Simulation summary

monoclinic GeTeS in P2_1/c, monoclinic, (100) surface plane by r²SCAN+rVV10 => surface energy per unit area 0.13 J m⁻²
Ti3H5O in P-3m1, (0001) surface by r2SCAN => surface energy per unit area 0.08 J m⁻²
Cs3CaSn2Br9 in Ima2, (010) surface by r²SCAN+rVV10 => surface energy per unit area 0.24 J m⁻²
monoclinic RbAgZrTe2S in P2_1/m, monoclinic, (10-1) surface plane by r2SCAN => surface energy per unit area 0.23 J m⁻²
cubic Ba3AgN in Pm-3m, cubic, (211) surface plane by PBEsol (remark: perhaps lowered by a distortion) => surface energy per unit area 0.27 J m⁻²
trigonal Ni2In2Sn in P3m1, trigonal, (10-11) surface plane, NM calculation by r2SCAN => surface energy per unit area 0.92 J m⁻²
Tm4Rh7Ge6 in Im-3m, (100) surface by r2SCAN => surface energy per unit area 1.89 J m⁻²
tetragonal Tl5Bi3O in I4/mcm, tetragonal, (102) surface plane by r²SCAN+rVV10 (remark: perhaps lowered by a distortion) => surface energy per unit area 0.34 J m⁻²
tetragonal Cd4PoSe3 in I-42m, tetragonal, (103) surface plane by r2SCAN => surface energy per unit area 0.42 J m⁻²
hexagonal AlNbO3 in P-6m2, hexagonal, (10-10) surface plane by r2SCAN (remark: may be polar) => surface energy per unit area 2.25 J m⁻²
tetragonal FeGa4 in P4/mmm, tetragonal, (111) surface plane by r2SCAN => surface energy per unit area 0.83 J m⁻²
orthorhombic Pt2Sc2O7 in Imma, orthorhombic, (310) surface plane by r2SCAN (remark: perhaps lowered by a distortion) => surface energy per unit area 1.74 J m⁻²
zircon DyVO4, (310) surface plane by r2SCAN => surface energy per unit area 0.83 J m⁻²
Zr30NiIn4CBi18 in P31m, (10-10) surface, no spin by r2SCAN => surface energy per unit area 0.96 J m⁻²
cubic Fe2TiSi in Fm-3m, cubic, (311) surface plane, NM calculation by r2SCAN => surface energy per unit area 3.68 J m⁻²
cubic Rh3In3Bi4 in Im-3m, cubic, (110) surface plane by r²SCAN+rVV10 => surface energy per unit area 0.70 J m⁻²
BaCaSn in Pnma, (112) surface by r2SCAN => surface energy per unit area 0.65 J m⁻²
trigonal NaHfTi2N4 in P3m1, trigonal, (0001) surface plane by r2SCAN => surface energy per unit area 0.91 J m⁻²
TlGa11Sb12 in P3m1, (01-12) surface by r²SCAN+rVV10 => surface energy per unit area 0.65 J m⁻²
tetragonal BaBeO2 in I-42d, tetragonal, (110) surface plane by r2SCAN => surface energy per unit area 0.16 J m⁻²
A15 V3Pt in Pm-3n, (221) surface by r2SCAN => surface energy per unit area 2.87 J m⁻²
tetragonal Al2SiSe in I-42d, tetragonal, (110) surface plane by r2SCAN => surface energy per unit area 0.78 J m⁻²
rock-salt SrS in Fm-3m, cubic, (100) surface plane by r²SCAN+rVV10 => surface energy per unit area 0.57 J m⁻²
Laves phase Mg2Cu3Si, (0001) surface plane by r2SCAN => surface energy per unit area 1.51 J m⁻²
hexagonal La6PdGa2 in P-62m, hexagonal, (11-22) surface plane by r2SCAN => surface energy per unit area 0.90 J m⁻²
cubic Ra(NO3)2 in Pa-3, cubic, (221) surface plane by r²SCAN+rVV10 => surface energy per unit area 0.38 J m⁻²
tetragonal ZrGa3 in I4/mmm, tetragonal, (213) surface plane by r2SCAN => surface energy per unit area 1.40 J m⁻²
hexagonal Hf2Bi in P6_3/mmc, hexagonal, (10-15) surface plane by PBEsol => surface energy per unit area 1.30 J m⁻²
orthorhombic Li2TiN2 in Ibca, orthorhombic, (101) surface plane by r2SCAN => surface energy per unit area 1.74 J m⁻²
ScTiO3 in Pnma, (121) surface by r2SCAN => surface energy per unit area 1.35 J m⁻²
CsZn4Ga5Te3Se3S6 in P1, (101) surface by r²SCAN+rVV10 => surface energy per unit area 0.57 J m⁻²
tetragonal WIr in P4/mmm, tetragonal, (201) surface plane by r2SCAN => surface energy per unit area 3.33 J m⁻²